Computed values

When Ca₂Se₄Sn (space group Cmmm, orthorhombic) is calculated with an independent-particle absorption spectrum (r2SCAN+rVV10, shifted to HSE06's gap), the 589 nm birefringence is 0.197, the index of refraction n for 589 nm light is 2.69 and the calculated optical absorption edge minus bandgap is 0.23 eV.

We ran an independent-particle absorption spectrum (r2SCAN+rVV10, shifted to HSE06's gap) on P₄S₆Se₅W₄ (space group P3, trigonal) and found that its 589 nm birefringence is 0.696, its index of refraction n for 589 nm light is 3.33 and its calculated optical absorption edge minus bandgap is 0.20 eV.

We ran an independent-particle absorption spectrum (r2SCAN+rVV10, shifted to HSE06's gap) on AuK₂Sb (space group Cmcm, orthorhombic) and found that its 589 nm birefringence is 1.542, its index of refraction n for 589 nm light is 3.65 and its calculated optical absorption edge minus bandgap is 0.40 eV.

When O₆TeTi₂ (space group P31m, trigonal) is calculated with an independent-particle absorption spectrum (r2SCAN, shifted to HSE06's gap), the 589 nm birefringence is 0.274, the index of refraction n for 589 nm light is 2.33 and the calculated optical absorption edge minus bandgap is 0.34 eV.

We ran an independent-particle absorption spectrum (r2SCAN, shifted to HSE06's gap) on Hg8Sb3O4F15 (space group P-1) and found that its 589 nm birefringence is 0.233, its index of refraction n for 589 nm light is 1.92 and its calculated optical absorption edge minus bandgap is 0.15 eV.

When Br₃Cl₂F₃ (space group P1, triclinic) is calculated with an independent-particle absorption spectrum (r2SCAN+rVV10, shifted to HSE06's gap), the 589 nm birefringence is 0.954, the index of refraction n for 589 nm light is 2.08 and the calculated optical absorption edge minus bandgap is 0.08 eV.

We ran an independent-particle absorption spectrum (r2SCAN, shifted to HSE06's gap) on Ag2TiO3 (space group C2/m) and found that its 589 nm birefringence is 0.054, its index of refraction n for 589 nm light is 2.59 and its calculated optical absorption edge minus bandgap is 0.20 eV.

We ran an independent-particle absorption spectrum (r2SCAN+rVV10, shifted to HSE06's gap) on Ca₂IP (space group R3̄m, rhombohedral) and found that its 589 nm birefringence is 0.045, its index of refraction n for 589 nm light is 2.55 and its calculated optical absorption edge minus bandgap is 0.33 eV.